First-principles data

compound; symmetry; method; yttrium 4d occupation number per atom; occupied Y 4d band centre relative to E_F [eV]; palladium 4d occupation number per atom; occupied Pd 4d band centre relative to E_F [eV]; silver 4d occupation number per atom; occupied Ag 4d band centre relative to E_F [eV]
Y6Pd2Ag; Immm; r2SCAN meta-GGA; 2.0; -1.43; 9.3; -3.71; 9.7; -4.90